compound & functional & remark & result & measured \\
\hline
MgB₂ (101̄1) [P6/mmm] contact on Y₂O₃ (110) [Ia3̄] & r2SCAN+rVV10 with HSE06 band edges & this method failed a lab check: a barrier's change between two metals on one substrate & n-type barrier height 1.15 eV; p-type barrier height 4.52 eV & - \\
VB₂ (101̄2) [P6/mmm] contact on CuInTe₂ (110) [I4̄2d] & r2SCAN+rVV10 with HSE06 band edges & this method failed a lab check: a barrier's change between two metals on one substrate & n-type barrier height 0.21 eV; p-type barrier height 0.62 eV & - \\
Ni2In on AlGaSb2(001) & r2SCAN & - & interfacial energy σ 0.26 J/m2 & - \\
a-HfO₂ covered by largely disordered Ti₃Sc, with 4.5 O/nm² at the interface & r2SCAN & a learned potential made the glass & electrode work function (WF) after interface cleavage 3.315 eV & - \\
Au (111) on PbWO₄ (101) (scheelite structure) & r2SCAN+rVV10 & this method failed a lab check: a work of adhesion's change between two substrates & ideal work of separation (W_sep) 0.53 J/m2; interfacial work of adhesion (bounded above by 2γ of the metal) 0.53 J/m2; contact angle 125 degrees & - \\
NbRh on InGaAs2(110) & r2SCAN & - & interfacial energy σ 0.53 J/m2 & - \\
Cd(0001) on Si3N4(10−10) (β-silicon nitride structure) & r2SCAN+rVV10 & - & interface distance d_int 2.21 Å & - \\
Pnma HfSi(210) on R-3m CdCN2(01-12) & r2SCAN+rVV10 & - & shortest nearest-neighbour distance across the interface 2.16 Å; interface dipole potential 0.37 eV & - \\
a-ZrO₂ covered by IrTa & r2SCAN & a learned potential made the glass; this method failed a lab check: effective work function on HfO₂ & effective work function 4.104 eV & - \\
AlGaN₂ (0001) covered by ScRh & r2SCAN & - & interfacial energy σ 1.05 J/m2 & - \\
Ru (0001) on Ca-terminated CaSnO₃ (010) (orthorhombic perovskite structure) & r2SCAN+rVV10 with HSE06 band edges & - & n-type barrier height 0.61 eV & - \\
CoP on AlGaN2(10-10) & r2SCAN & - & interfacial energy σ 1.47 J/m2 & - \\
Pm-3m LaMg(100) on F-43m HfPdSn(100) & r2SCAN+rVV10 & - & shortest nearest-neighbour distance across the interface 2.94 Å; interface dipole potential -1.52 eV & - \\
NiTe₂ (0001) [P3̄m1] on a Zn₃P₂ (101) [P4₂/nmc] substrate & r2SCAN+rVV10 & this method failed a lab check: work of separation & separation work 0.62 J/m2 & - \\
I4/mmm VNi3(001) on Ibam SiS2(010) & r2SCAN+rVV10 & this method failed a lab check: work of separation & separation work 2.21 J/m2 & - \\
Sb(0001) on BN(0001) (layered boron nitride structure) & r2SCAN+rVV10 & - & interface distance d_int 3.72 Å & - \\
Y₂C (0001) [R3̄m] on a ZnTe (110) [F4̄3m] substrate & r2SCAN+rVV10 & this method failed a lab check: work of separation & separation work 1.80 J/m2 & - \\
Au (001) on CoSi (001) (FeSi structure) & r2SCAN+rVV10 & - & ideal work of separation (W_sep) 2.59 J/m2; interfacial work of adhesion (bounded above by 2γ of the metal) 2.59 J/m2; contact angle 30 degrees; interface distance d_int 1.95 Å & - \\
Fe₃C (110) [Pnma] on a SiC₂N₄ (111) [Pn3̄m] substrate & r2SCAN+rVV10 & - & shortest nearest-neighbour distance across the interface 1.92 Å & - \\
Au (001) on B-terminated VB₂ (0001) (aluminium diboride structure) & r2SCAN+rVV10 & - & ideal work of separation (W_sep) 2.49 J/m2; interfacial work of adhesion (bounded above by 2γ of the metal) 2.49 J/m2; contact angle 38 degrees; interface distance d_int 2.12 Å & - \\
TaIr₃ (100) [Pm3̄m] contact on SrO (100) [Fm3̄m] & r2SCAN+rVV10 with HSE06 band edges & this method failed a lab check: a barrier's change between two metals on one substrate & n-type barrier height 0.04 eV; p-type barrier height 4.73 eV & - \\
I4/m Ti5Te4(100) on Ibam SiS2(110) & r2SCAN+rVV10 & this method failed a lab check: work of separation & separation work 0.13 J/m2 & - \\
a-Ga₀.₉La₀.₁O₁.₀₉N₀.₂₇/4H-SiC heterojunction & r2SCAN with hybrid band edges & a learned potential made the glass & valence band discontinuity ΔEv (positive if higher in the semiconductor) 1.62 eV & - \\
GaN (0001) covered by BeCu & r2SCAN with HSE06 band edges & this method failed its lab check & n-type barrier height 0.28 eV; p-type barrier height 2.87 eV & - \\
Pt on diamond(001) & r2SCAN with HSE06 band edges & this method failed its lab check & n-type barrier height 4.40 eV; p-type barrier height 0.90 eV & Pt on C (diamond): Schottky barrier for holes 2 eV (oxidised surface, boron-doped) \\
Os (0001) on TiO₂ (101) (anatase structure) & r2SCAN+rVV10 & - & interface distance d_int 1.82 Å & - \\
Fd-3m YPt2(111) on P-3m1 Ge2Sb2Te5(0001) & r2SCAN+rVV10 & - & shortest nearest-neighbour distance across the interface 2.57 Å; interface dipole potential -0.61 eV & - \\
ZrSiTe–1L MoSi₂N₄ interface & r2SCAN+rVV10 & - & energy per unit area to separate the interface into unrelaxed slabs 0.283 J/m2; vertical distance between the monolayer and the surface 3.545 Å; contact work function 4.862 eV; sheet-induced vacuum level shift -0.135 eV & - \\
largely disordered HfSr on amorphous Al2O3 with 2 O/nm² between them & r2SCAN & a learned potential made the glass; this method failed its lab check & effective work function 3.145 eV & - \\
In (101) on BaO-terminated BaZrO₃ (001) (cubic perovskite structure) & r2SCAN+rVV10 with HSE06 band edges & - & n-type barrier height 1.11 eV & - \\
BAs (001) covered by TaMoN & r2SCAN & - & interfacial energy σ 0.09 J/m2 & - \\
Sc₂Si₂O₇ (010) [C2/m]/Ca₃SnO (100) [Pm3̄m] interface & r2SCAN+rVV10 with HSE06 band edges & - & valence band discontinuity ΔEv (positive if higher in the film) -5.64 eV; conduction band discontinuity ΔEc (positive if higher in the film) 0.51 eV & - \\